hybrid DFT (HSE06) gives Fe4S3F5 (space group Cmcm) (remark: not the ground state) a highest spin magnetic moment among all atomic sites of 3.458 μ_B.
hybrid DFT (HSE06) predicts that FeCr2Se4 (space group Fd-3m) has a highest spin magnetic moment among all atomic sites of 3.473 μ_B. Measurements on FeCr2Se4 (monoclinic, C2/m) find an ordered moment of 3.4 μB (for Fe, neutron diffraction).